| compound | theory | work of separation [J/m²] | shortest distance across [Å] | interface dipole [eV] |
|---|---|---|---|---|
| lead zirconate (100) (Pbam)/lanthanum scandate (001) (Pnma) interface | r2SCAN+rVV10 | 0.974 | 2.13 | 0.923 |